BiScTeO6 in P-31c by r²SCAN → density 6.53 g/cm³, energy above competing phases 18 meV/atom, cohesive energy 4.80 eV/atom
NaCuTiS3 in Pnma by r²SCAN+rVV10 → density 3.55 g/cm³, energy above competing phases -30 meV/atom, cohesive energy 4.49 eV/atom
ScHf2N2 in Immm by r²SCAN → density 10.18 g/cm³, energy above competing phases 124 meV/atom, cohesive energy 6.90 eV/atom, states at Fermi level 0.46 per eV per atom
GeAs4Se4 in P-3m1 by r²SCAN+D4 → density 5.56 g/cm³, energy above competing phases 78 meV/atom, states at Fermi level 0.01 per eV per atom
SrMg5Sb4 in P-3m1 by r²SCAN+rVV10 → density 4.14 g/cm³, energy above competing phases 8 meV/atom, cohesive energy 2.92 eV/atom